Calculated properties

[optB88-vdW//rev-vdW-DF2] CH3CHCH2 adsorbed on Si-terminated PtSi(011) (axes b < a < c) precovered with 15.8 Si per nm², 1.58 nm² cell (remark: the same calculation in rev-vdW-DF2 missed its lab check on clean surfaces; the surface itself rearranges; the search may have missed a lower arrangement of the layer): chemisorption or physisorption energy (negative if bound) = -1.96 eV, change in adsorption energy relative to the clean surface (positive = weaker binding) = -0.25 eV
[rev-vdW-DF2//r2SCAN+rVV10] C2H4 adsorbed on the hydroxylated bixbyite Y2O3 (111) surface (3.1 bridging OH nm⁻²), 0.52 intact molecules per nm² (remark: not checked against measurements): E_slab+ads − E_slab − E_ads,free = -0.39 eV
[optB88-vdW//rev-vdW-DF2] HCl adsorbed on Si-terminated Mo3Si(110) precovered with 8.9 C per nm², 1.35 nm² cell (remark: the same calculation in rev-vdW-DF2 missed its lab check on clean surfaces; the surface itself rearranges; may include a further rebuilding of the surface): chemisorption or physisorption energy (negative if bound) = -0.35 eV, change in adsorption energy relative to the clean surface (positive = weaker binding) = -0.05 eV
[RPBE-D3//r2SCAN+rVV10] adsorbed NF3 on clean Cu2O(111), 0.81 intact molecules per nm² (remark: not checked against measurements; at best metastable, as a reacted form is lower in r2SCAN+rVV10): E_slab+ads − E_slab − E_ads,free = -0.32 eV
[HSE06-D3//r2SCAN+rVV10] PH3 on MgO(111) after fluorination, bearing 13.1 bridging F per square nanometre, 1.09 intact molecules per nm² (remark: not checked against measurements): E_slab+ads − E_slab − E_ads,free = -0.24 eV
[RPBE//rev-vdW-DF2] SiH3F adsorbed on Si-terminated HfSi(210) (axes b < c < a) (remark: the same calculation in rev-vdW-DF2 missed its lab check): chemisorption or physisorption energy (negative if bound) = -0.77 eV, formation energy relative to HF(g), SiH4(g) and H2(g) = -1.75 eV
[RPBE//rev-vdW-DF2] AlCl3 adsorbed on (110)-oriented, Al/Co-terminated CoAl after predeposition of 14.3 Al atoms per nm², A = 0.91 nm² (remark: the same calculation in rev-vdW-DF2 missed its lab check on clean surfaces): chemisorption or physisorption energy (negative if bound) = -1.62 eV
[HSE06-D3//r2SCAN+rVV10] Hf(NMe2)4 adsorbed on Ge(100)-(2×1), with one SH and one H on each dimer, and every SH on the same side of the row, 0.78 intact molecules per nm² (remark: not checked against measurements; at best metastable, as a reacted form is lower in r2SCAN+rVV10): E_slab+ads − E_slab − E_ads,free = -0.88 eV
[rev-vdW-DF2] adsorbed (CH3)2NNH2 on the ruthenium (0001) surface already bearing 1.9 methylcyclopentadienyl groups per square nanometer, A = 1.59 nm² (remark: this method missed its lab check on clean surfaces): chemisorption or physisorption energy (negative if bound) = -1.28 eV
[r2SCAN+rVV10//rev-vdW-DF2] Rh(MeCp)(chd) adsorbed on Rh(111) precovered with 1.3 (MeCp) per nm², 1.57 nm² cell, chd: 1,3-cyclohexadiene (remark: the same calculation in rev-vdW-DF2 missed its lab check on clean surfaces; the slab's lower magnetic state isn't used): chemisorption or physisorption energy (negative if bound) = -1.33 eV, change in adsorption energy relative to the clean surface (positive = weaker binding) = 0.40 eV
[r2SCAN+rVV10//rev-vdW-DF2] AlH2(dmap) adsorbed on Al-terminated NiAl(100), dmap: 1-dimethylamino-2-propoxide (remark: the same calculation in rev-vdW-DF2 missed its lab check): chemisorption or physisorption energy (negative if bound) = -3.67 eV, E_form (ref. Al(s), CH4(g), H2O(g), NH3(g), H2(g)) = 0.63 eV
[RPBE-D3//r2SCAN+rVV10] acetylacetone (enol) adsorbed on bare diamond(100), with symmetric dimers (2×1), 0.99 intact molecules per nm² (remark: the same calculation in r2SCAN+rVV10 missed its lab check; at best metastable, as a reacted form is lower in r2SCAN+rVV10): E_slab+ads − E_slab − E_ads,free = -4.46 eV
[r2SCAN+rVV10] pyridine adsorbed on AlN(10-10), with one F on each top Al and one H on each top N, coverage 1.08 per nm², intact (remark: not checked against measurements): E_slab+ads − E_slab − E_ads,free = -0.68 eV
[r2SCAN+rVV10] SiMe3(NMe2) adsorbed on fluorinated bixbyite In2O3(111), with 10.1 F per nm², 0.56 intact molecules per nm² (remark: not checked against measurements; one of several forms of this termination): E_slab+ads − E_slab − E_ads,free = -1.44 eV
[r2SCAN+rVV10] MeOH adsorbed on amorphous Si3N4 with 4.3 F and 4.3 NH per nm², 0.86 intact molecules per nm² (remark: not checked against measurements; one small patch, and a learned potential made the glass; the surface is metastable, as it has a lower form): E_slab+ads − E_slab − E_ads,free = -0.71 eV
[rev-vdW-DF2] IPA adsorbed on bare Cu(100), 0.99 intact molecules per nm² (remark: the same calculation in r2SCAN+rVV10 missed its lab check): E_slab+ads − E_slab − E_ads,free = -0.59 eV
[ωB97M-V//r2SCAN+rVV10] adsorbed ClF3 on the hydroxylated (001) surface of monoclinic HfO2, with 7.6 bridging OH groups per nm², 0.95 intact molecules per nm² (remark: not checked against measurements; partly dissociated, with a bond stretched by over 18%; at best metastable, as a reacted form is lower in r2SCAN+rVV10): E_slab+ads − E_slab − E_ads,free = -0.92 eV
[RPBE//rev-vdW-DF2] H2O/Si-covered δ-Ni2Si(100) (b < a < c, Ni-terminated, 15.3 Si/nm²), A = 1.05 nm² (remark: the same calculation in rev-vdW-DF2 missed its lab check on clean surfaces): chemisorption or physisorption energy (negative if bound) = -0.12 eV, change in adsorption energy relative to the clean surface (positive = weaker binding) = 0.22 eV
[vdW-DF2] CO2 on θ-TaN(0001) capped by one full layer of NH standing in for the next N layer, 1.12 intact molecules per nm² (remark: not checked against measurements; an idealized termination): E_slab+ads − E_slab − E_ads,free = -0.18 eV
[optB88-vdW//rev-vdW-DF2] Al(CH3)2Cl adsorbed on Al/Sc-terminated Al3Sc(111) precovered with 2.5 Me-amd per nm², 2.03 nm² cell, Me-amd: N,N'-dimethylacetamidinate (remark: the same calculation in rev-vdW-DF2 missed its lab check on clean surfaces): chemisorption or physisorption energy (negative if bound) = -1.36 eV
[optB88-vdW//rev-vdW-DF2] ZrCpCl3 adsorbed on Al-terminated D023-ZrAl3(110) (remark: the same calculation in rev-vdW-DF2 missed its lab check): chemisorption or physisorption energy (negative if bound) = -1.66 eV, formation energy relative to Zr(s), CH4(g), HCl(g) and H2(g) = -1.53 eV
[rev-vdW-DF2] Mo(CH2CHCHCH2)3 on the (110) surface of molybdenum precovered with 9.1 NH species per nm², A = 1.75 nm² (remark: this method missed its lab check on clean surfaces; an adsorbed state may be short-lived; the layer has a lower arrangement that the search missed): chemisorption or physisorption energy (negative if bound) = -1.46 eV
[RPBE//rev-vdW-DF2] CHCCHCHCHO on Pt(111) (remark: the same calculation in rev-vdW-DF2 missed its lab check): chemisorption or physisorption energy (negative if bound) = -1.43 eV, formation energy relative to CH4(g), H2O(g) and H2(g) = 8.07 eV
[rev-vdW-DF2//r2SCAN+rVV10] W(CO)6 adsorbed on a free monolayer of WS2, coverage 0.72 per nm², intact (remark: not checked against measurements): E_slab+ads − E_slab − E_ads,free = -0.33 eV
[HSE06-D3//r2SCAN+rVV10] AlMe2(OiPr) adsorbed on fluorinated rutile TiO2(110), with 5.2 terminal F and 5.2 bridging F per nm², 0.87 intact molecules per nm² (remark: not checked against measurements; depends on the slab's thickness; counts from the monomer, though the vapour can be largely dimers; the surface is metastable, as it has a lower form; at best metastable, as a reacted form is lower in r2SCAN+rVV10; a bond of the surface opens): E_slab+ads − E_slab − E_ads,free = -1.61 eV
[RPBE//rev-vdW-DF2] CH3CHO on Ni(111) (remark: the same calculation in rev-vdW-DF2 missed its lab check): chemisorption or physisorption energy (negative if bound) = 0.13 eV, formation energy relative to CH4(g), H2O(g) and H2(g) = 2.83 eV
[rev-vdW-DF2] SiMe4 adsorbed on bare Al(111), 0.91 intact molecules per nm² (remark: the same calculation in r2SCAN+rVV10 missed its lab check): E_slab+ads − E_slab − E_ads,free = -0.35 eV
[RPBE//rev-vdW-DF2] Si2H6 on the Ni/Si-terminated (111) surface of NiSi at an initial CH2CHCH2 coverage of 1.7 nm⁻², A = 1.16 nm² (remark: the same calculation in rev-vdW-DF2 missed its lab check on clean surfaces; an adsorbed state may be short-lived; it may split as it lands): chemisorption or physisorption energy (negative if bound) = 0.25 eV
[rev-vdW-DF2//r2SCAN+rVV10] SiMe3(NMe2) adsorbed on bare amorphous Al2O3, 0.90 intact molecules per nm² (remark: not checked against measurements; one small patch, and a learned potential made the glass; at best metastable, as a reacted form is lower in r2SCAN+rVV10): E_slab+ads − E_slab − E_ads,free = -1.76 eV
[optB88-vdW//rev-vdW-DF2] RuO3 adsorbate on the Al/Ru-terminated RuAl(110) facet (remark: the same calculation in rev-vdW-DF2 missed its lab check; some starts fell apart, so it may be short-lived): chemisorption or physisorption energy (negative if bound) = -5.44 eV, ΔE_f (vs. Ru(s), H2O(g), H2(g)) = 0.31 eV
[RPBE//rev-vdW-DF2] AlH(CH3)2 adsorbed on Al-terminated θ-CuAl2(001) precovered with 2.2 Me-amd per nm², 1.83 nm² cell, Me-amd: N,N'-dimethylacetamidinate (remark: the same calculation in rev-vdW-DF2 missed its lab check on clean surfaces; the layer has a lower arrangement that the search missed): chemisorption or physisorption energy (negative if bound) = -0.81 eV
[rev-vdW-DF2//r2SCAN+rVV10] Ta(NMe2)5 adsorbed on bare hexagonal La2O3(0001), 0.83 intact molecules per nm² (remark: not checked against measurements): E_slab+ads − E_slab − E_ads,free = -0.85 eV